First-principles data

- K3InV2O8 [P-3m1]: HSE06 calculated Eg 5.08 eV
- Sc2CoPtC [P4/mmm, no. 123]: r²SCAN unscreened free-electron (Drude) plasma energy 4.45 eV, lowest bare plasma energy over all polarisations 3.34 eV, lowest-energy plasmon 10.88 eV, plasmonic figure of merit −ε′/ε″ at 633 nm 0.07, solar energy absorption of an opaque layer 45 %, fraction of daylight transmitted by a 10-nm-thick film 29 %
- CoZr3Se6 [R-3, no. 148]: r²SCAN magnetization M 0.00 μB/atom
- Ba2Pb(OH)6 [R-3, no. 148]: r2SCAN+rVV10 formation energy relative to the convex hull 30 meV atom⁻¹, cohesive energy 4.26 eV/atom, crystal density 5.36 g cm⁻³, formation energy with SOC -1.666 eV/atom